Simulation summary

rhombohedral CdZn₆S₇ (R3m, #160), sheared by +5.4% between the [112̄0] and [0001] axes by PET-OMat-S (machine-learned potential) → lowest optical phonon at the zone centre (negative if imaginary) 30.35 cm⁻¹
rhombohedral Rb₄AgH₅ (R3̄m, #166) by GW (G₀W₀@r²SCAN) → calculated band gap 2.6 eV